1. gaseous Mo(NtBu)(NMe2), name: (tert-butylimido)(dimethylamido)molybdenum: ωB97M-V without VV10//ωB97X-D3(BJ) μ 1.51 D
2. gaseous BaMe2, name: dimethylbarium: ωB97M-V without VV10//ωB97X-D3(BJ) μ 7.10 D